Simulation summary

the AbBcA BaCcB to AbBcA CbAaC sliding transition in a bilayer of α-In$_2$Se$_3$-type In$_2$S$_3$ with the fourfold sides outward (under a vertical pressure of 1 GPa, sites lettered from the bottom, anions in capitals) was studied in rev-vdW-DF2 (remark: not checked against measurements; a layer's own planes slip at some shifts, so it may keep its form only by symmetry; this method probably binds layers somewhat too strongly; a change to the β form may be easier than sliding), where its interlayer sliding barrier equals 33.95 meV per unit cell and its barrier height per unit area along the sliding path equals 2.590 meV Å⁻².